crystal & method & absolute value of the TS imaginary frequency [cm⁻¹] & H···H separation in the TS geometry for the bond undergoing cleavage [Å] & breaking Mo-C bond length in the transition state [Å] & forming C-H bond length in the transition state [Å] & forming Mo-H bond length in the transition state [Å] \\
\hline
gas-phase reaction Mo(EtCp)2H2 + H2 → Mo(EtCp)H3 + EtCpH & PBE0-D3(BJ) & 1746 & 1.134 & 3.038 & 1.332 & 1.793 \\